When a trigonal ordered CdSe0.5Te0.5(11-20) slab (P3m1) (thickness t = 9.1 Å) is calculated with DFT-PBE, the electron affinity is 4.13 eV.